Calculated properties

| compound | system | theory | remark | log10(k1/s⁻¹), forward step, T = 200 °C | log10(k1/s⁻¹), forward step, T = 300 °C | log10(k1/s⁻¹), forward step, T = 400 °C |
|---|---|---|---|---|---|---|
| formation of N(CH3)2* and NH2* from (CH3)2NNH2* on iridium (111) precovered with CH2CHCH2 at an areal density of 2.9 × 10¹⁴ cm⁻² | A = 1.03 nm² | harmonic transition-state theory on RPBE//rev-vdW-DF2 | the layer rearranges into a higher form than its reference, and a lower one may exist; may be too fast, as any rise to the separated fragments isn't counted; the reactant is unbound in this method, so this means little | 9.1 | 9.8 | 10.2 |